## β-Si3N4, defect pair of an O interstitial and a H interstitial, total spin moment of 1 μB in the -2 charge state and 0 μB in the -3 charge state, with a metastable structure in the -2 charge state
DFT (r2SCAN) results
remark: one charge is never the lowest (negative U); the pair isn't bound at some charges
mass-weighted lattice relaxation ΔQ between the -2 and -3 charge states: 1.62 amu^½ Å
maximum ionic displacement between the -2 and -3 charge states: 0.29 angstrom

## monoclinic HfO2 in P21/c, Os on Hf's site, net spin 3 μB at charge +1 and 2 μB at charge 0
DD-r2SCAN results
mass-weighted lattice relaxation ΔQ between the +1 and 0 charge states: 1.61 amu^½ Å
maximum ionic displacement between the +1 and 0 charge states: 0.13 angstrom

## wurtzite GaN in P63mc, Ge on N's site, net spin 2 μB at charge +3 and 3 μB at charge +2
DFT (r2SCAN) results
remark: one charge is never the lowest (negative U); the same atoms are lower as another defect; the spin is unsure; one charge would lose its carrier to a band
mass-weighted lattice relaxation ΔQ between the +3 and +2 charge states: 7.94 amu^½ Å
maximum ionic displacement between the +3 and +2 charge states: 0.66 angstrom

## InGaZnO4 in P2/m, No. 10, Zn vacancy defect, ordered-cation model, N↑ − N↓ equivalent to 1 μB at q = +1 and 0 μB at q = 0
hybrid DFT (HSE06) results
remark: one charge is never the lowest (negative U)
mass-weighted lattice relaxation ΔQ between the +1 and 0 charge states: 3.22 amu^½ Å
maximum ionic displacement between the +1 and 0 charge states: 0.27 angstrom

## Ge, C–vacancy pair, total spin moment of 1 μB in the -1 charge state and 2 μB in the -2 charge state
hybrid DFT (HSE06) results
remark: the spin is unsure; depends on the cell's size
mass-weighted lattice relaxation ΔQ between the -1 and -2 charge states: 2.88 amu^½ Å
maximum ionic displacement between the -1 and -2 charge states: 0.13 angstrom

## monoclinic Ga2O3, O vacancy defect, O site type: 3 × Ga at mean 1.87 Å, spin polarization 1 μB at q = +1 and 0 μB at q = 0, metastable minimum used for q = +1
hybrid DFT (HSE06) results
remark: one charge is never the lowest (negative U)
mass-weighted lattice relaxation ΔQ between the +1 and 0 charge states: 3.46 amu^½ Å
maximum ionic displacement between the +1 and 0 charge states: 0.26 angstrom

## quartz (SiO2) in P3_221, No. 154, Ir incorporated on the Si sublattice, total spin moment of 2 μB in the +1 charge state and 3 μB in the 0 charge state, with a metastable structure in the +1 charge state
DFT (r2SCAN) results
mass-weighted lattice relaxation ΔQ between the +1 and 0 charge states: 3.87 amu^½ Å
maximum ionic displacement between the +1 and 0 charge states: 0.34 angstrom

## sapphire (Al2O3), Cr incorporated on the Al sublattice, total spin moment of 3 μB in the 0 charge state and 4 μB in the -1 charge state
hybrid DFT (HSE06) results
mass-weighted lattice relaxation ΔQ between the 0 and -1 charge states: 1.69 amu^½ Å
maximum ionic displacement between the 0 and -1 charge states: 0.19 angstrom

## 4H-SiC, Rh interstitial, total spin moment of 1 μB in the +2 charge state and 2 μB in the +1 charge state
DD-r2SCAN results
remark: the spin is unsure
mass-weighted lattice relaxation ΔQ between the +2 and +1 charge states: 1.19 amu^½ Å
maximum ionic displacement between the +2 and +1 charge states: 0.08 angstrom

## diamond cubic Si in Fd-3m, interstitial N, net spin 1 μB at charge 0 and 0 μB at charge -1, in a metastable form at charge -1
hybrid DFT (HSE06) results
mass-weighted lattice relaxation ΔQ between the 0 and -1 charge states: 2.52 amu^½ Å
maximum ionic displacement between the 0 and -1 charge states: 0.29 angstrom

## monoclinic ZrO2, Re incorporated on the Zr sublattice, total spin moment of 2 μB in the -1 charge state and 1 μB in the -2 charge state, with a metastable structure in the -1 charge state
DD-r2SCAN results
remark: one charge is never the lowest (negative U); the spin is unsure
mass-weighted lattice relaxation ΔQ between the -1 and -2 charge states: 3.50 amu^½ Å
maximum ionic displacement between the -1 and -2 charge states: 0.27 angstrom

## HfSiO4 in I41/amd, P on Si's site, net spin 0 μB at charge +1 and 1 μB at charge 0
DFT (r2SCAN) results
remark: one charge is never the lowest (negative U)
mass-weighted lattice relaxation ΔQ between the +1 and 0 charge states: 3.53 amu^½ Å
maximum ionic displacement between the +1 and 0 charge states: 0.38 angstrom

## Si2N2O in Cmc21, vacancy of Si, net spin 1 μB at charge -1 and 0 μB at charge -2, in a metastable form at charge -1
DD-r2SCAN results
remark: one charge is never the lowest (negative U)
mass-weighted lattice relaxation ΔQ between the -1 and -2 charge states: 1.41 amu^½ Å
maximum ionic displacement between the -1 and -2 charge states: 0.13 angstrom

## interstitial H near the interface of HfO2 on Si(001), 0.6 Å into the Si from interface 1, the upper (001) face of Si against HfO2, bonded to 1 O at charge +1, bonded to 1 Hf + 1 Si at charge -1
hybrid DFT (HSE06) results
remark: one site in one model; one charge is only metastable; its depth differs with its charge; this method missed its lab check; includes rebonding
1D configuration coordinate offset ΔQ, charge states +1/-1: 9.6 amu^½ Å